Calculated properties

Task: estimate the r²SCAN result for Ti$_2$BiO$_4$ in C2/m.
Answer: volume per atom 17.7 Å^3/atom

Task: estimate the r²SCAN result for the (11-21) surface of LiZr2O3 in P63/mcm (remark: may be polar).
Answer: surface energy σ 1.69 J m-2

Q: What does r²SCAN give for HgAgLiGeS$_4$ in Pc?
A: The shallow-donor binding energy in the hydrogenic effective-mass approximation is 33.5 meV, the orbit radius of a donor electron in the hydrogenic model is 19.9 Å and the effective static dielectric constant seen by a point charge is 10.9.

Task: estimate the r²SCAN+rVV10 result for TiPtS$_4$ in P2/m.
Answer: theoretical VBM–CBM gap 0.66 eV

Task: estimate the r²SCAN+rVV10 result for ZrTl$_4$Te$_4$ in R-3.
Answer: magnetic moment 0.00 μB per atom

Task: estimate the HSE result for NaSrCaSiO4F in Fmmm.
Answer: theoretical smallest direct gap 6.84 eV

Task: estimate the the study of doping limits (r²SCAN+rVV10, against HSE06's band edges) result for PdCO$_3$ in P2$_1$/m.
Answer: VBM-referenced Fermi energy at the hole-doping limit -4.15 eV and upper limit of the Fermi level under n-type doping, measured down from the CBM -2.61 eV

Task: estimate the r²SCAN result for Ca2MgPd13Si2 in R3m.
Answer: bulk modulus K 130 GPa

Q: What does r²SCAN give for Ta12Nb12Sn7C12 in P-6m2?
A: The density ρ is 10.88 g/cm3, the cohesive energy (E$_{coh}$) is 7.17 eV atom⁻¹ and the N(E$_F$) is 0.52 per eV per atom.

Task: estimate the r²SCAN result for PdSrSe in Cmcm.
Answer: volume per atom 24.5 Å^3/atom

Task: estimate the r²SCAN result for the (011) face of IrRuP$_2$ in P2$_1$/m.
Answer: r2SCAN molecular adsorption energy of H$_2$ -0.06 eV

Task: estimate the HSE result for Co$_4$LaSi$_3$P$_9$ in R3.
Answer: theoretical VBM–CBM gap 0.08 eV

Task: estimate the r²SCAN result for the (01-11) face of Al$_2$Ni$_2$Si in P-3m1.
Answer: r2SCAN molecular adsorption energy of H$_2$ -0.15 eV

Q: What does r²SCAN give for Au$_3$Re$_3$W$_5$Ti$_4$ in I4mm?
A: The formation energy is -0.25 eV atom⁻¹.

Q: What does r²SCAN give for Nb11WB12 in Imm2?
A: The volume per atom is 11.3 Å^3/atom.

Q: What does r²SCAN give for Al3TiMo6N12 in P312?
A: The bulk modulus K is 286 GPa.